HSE gives the C-Y pair (C_Al–Y_Al) in alpha-aluminum oxide (remark: C_Al–Y_Al(-3) can rearrange into a lower defect; C_Al–Y_Al(-3) is lower with its parts further apart; C_Al–Y_Al(-3) has rearranged away from the named sites) a (−/3−) thermodynamic transition level above the valence band edge of 6.10 eV and a (−/3−) thermodynamic transition level below the conduction band edge of 2.01 eV.

HSE predicts that Cl on S's site in AuInS (P21/c) (remark: further charges may be stable) has a (+/0) thermodynamic transition level above the valence band edge of 1.37 eV and a (+/0) thermodynamic transition level below the conduction band edge of 0.02 eV.